Calculated properties

The reaction SiH3CH3(g) → SiH3* + CH3* (dissociative adsorption; SiH3 goes to the Ge atom and CH3 to the Si atom) at neighbouring atoms of two dimers in one row (bare Si and bare Ge) on otherwise hydrogen-terminated Si(001) 2x1 surface (2.36 nm² surface cell) was studied in r2SCAN+rVV10, where its d(Si–Ge) at the TS (bond formed) equals 3.17 angstrom, its d(C–Si) at the TS (bond formed) equals 1.98 angstrom, its TS bond length of the Si–C bond that is cleaved equals 2.25 angstrom and its lower bound on the imaginary mode frequency at the first-order saddle point equals 334 1/cm.